DFT results

According to DFT (r2SCAN), Ag2CdF6 in P-1 has a shortest Ag–F bond length of 2.09 Å and a shortest Cd–F bond length of 2.26 Å. According to DFT (r2SCAN), PdHg4 in Im-3m has an imaginary part of the interband dielectric function at 3 eV of 7.0 and an imaginary part of the interband dielectric function at 5 eV of 4.6. At the r²SCAN+rVV10 level, Rb3Ag2PuCl9 in C2/m shows an atomic volume of 29 Å^3/atom. At the r²SCAN+rVV10 level, CePuBr6 in C2/m shows a spontaneous magnetization of 0.24 T. At the DFT (r2SCAN) level, Mg2In7 in P-31m shows a stiffness matrix element C11 of 49.6 GPa, a stiffness matrix element C12 of 27.8 GPa, a stiffness matrix element C13 of 45.2 GPa, a stiffness matrix element C33 of 55.5 GPa, a stiffness matrix element C44 of 12.2 GPa and a stiffness matrix element C15 of 4.9 GPa. At the r²SCAN+U+rVV10 level, CsRbCoI4 in P21/m shows a 5p-projected electron count per I site in the occupied bands of 5.6 and a mean energy of the filled iodine 5p states measured from the valence band edge of -1.16 eV. According to DFT (r2SCAN), Ca2RuO4 in Pbca has an electron DOS effective mass of 7.5 m_0, a NC (300 K) of 5.2e+20 per cm³, an energy distance to the next-lowest conduction band with the same spin orientation of 0.00 eV, a mh of 2.9 m_0, a mh* (DOS) of 10 m_0 and an effective density of states in the valence band at room temperature of 8.5e+20 per cm³. According to DFT (r2SCAN), SrPdGa3 in Cmcm has a plasma frequency ωp of 4.04 eV, an RMS Fermi velocity of 6.78 ×10⁵ m/s, a ρ0λ product of 21.8 ×10⁻¹⁶ Ω m², a minimum plasma frequency of 3.63 eV, a max. plasma freq. of 4.39 eV and a ρλ product along the best axis of 19.4 ×10⁻¹⁶ Ω m². According to DFT (r2SCAN), Zr10Al3Sb3 in P-62m has a dNN(Zr–Zr) of 2.78 Å, a shortest Zr–Al bond length of 2.86 Å and a shortest Zr–Sb bond length of 2.90 Å. According to DFT (r2SCAN), YV2Ge2 in I4/mmm has a 4d-projected electron count per Y site in the occupied bands of 2.2, a barycentre of the filled part of the Y 4d band referenced to the Fermi energy of -2.68 eV, a 3d-projected electron count per V site in the occupied bands of 3.9, a barycentre of the filled part of the V 3d band referenced to the Fermi energy of -1.59 eV, a 4s-projected electron count per Ge site in the occupied bands of 1.3 and a barycentre of the filled part of the Ge 4s band referenced to the Fermi energy of -9.30 eV. At the r²SCAN+rVV10 level, SrCaPI in R3m shows a shortest Ca–P bond length of 2.87 Å, a shortest Sr–P bond length of 2.99 Å and a shortest Ca–I bond length of 3.40 Å. According to hybrid DFT (HSE06), C11H14N2O in C2/c has a theoretical smallest direct gap of 5.13 eV and a theoretical energy gap including spin-orbit interaction of 5.12 eV. At the r²SCAN+rVV10 level, C17H18O in P-1 shows a theoretical E_gap of 3.8 eV. According to r²SCAN+U, NaLiNi(PO4)F in P21/c has an electron DOS effective mass of 25 m_0, a NC (300 K) of 3.1e+21 per cm³, an energy distance to the next-lowest conduction band with the same spin orientation of 0.00 eV, an energy separation to the opposite-spin conduction band minimum of 0.87 eV, a mh of 5.3 m_0 and a mh* (DOS) of 3.2 m_0. According to DFT (r2SCAN), Nd3ScO6 in R-3 has a shortest Sc–O bond length of 2.12 Å and a shortest Nd–O bond length of 2.33 Å. According to DFT (r2SCAN), Sc6PtAs2S3 in C2/m has a CIELAB lightness of 64, an a* (CIELAB colour) of -2, a CIE b* of 0.00 and a chroma C* of 2.